Simulation summary

When a single Ti adatom on the Rh(110) surface is calculated with PBEsol, the shortest distance to an Rh atom at the transition state of the lowest-barrier hop is 2.27 Å, the transition-state height above the clean surface's topmost atom, for the lowest-barrier hop is 1.03 Å, the Bader charge at the transition state of the lowest-barrier hop is 1.20 e and the unsigned Hirshfeld spin moment of the adatom in the transition state for the easiest hop is 0.00 μ_B.